Calculated properties

Task: estimate the WC result for Sr2Sn [Fm-3m].
Answer: bulk modulus B0 27 GPa

Task: estimate the DFT-PBEsol result for Cu2ZnIn2Se3S2 [Cm].
Answer: bulk modulus B0 68 GPa

Task: estimate the PET-MAD-S 1.6 (machine-learned potential) result for SrCaPtCu [F-43m].
Answer: bulk modulus B0 48 GPa

Q: What does DFT-PBEsol give for KSrHgBi [F-43m]?
A: The bulk modulus B0 is 26 GPa.

Task: estimate the PET-MAD-S 1.6+D3(BJ) (machine-learned potential) result for Rb3At2IBr3Cl3 [Cm].
Answer: bulk modulus B0 14 GPa

Task: estimate the PET-MAD-S 1.6 (machine-learned potential) result for Cs2KLa3Te6 [C2/m].
Answer: bulk modulus B0 24 GPa

Task: estimate the DFT-PBEsol result for GaNbO4 [Pnc2].
Answer: bulk modulus B0 189 GPa

Task: estimate the SevenNet-l3i5+D3(BJ) (machine-learned potential) result for La3H2FCl6 [Cm].
Answer: bulk modulus B0 32 GPa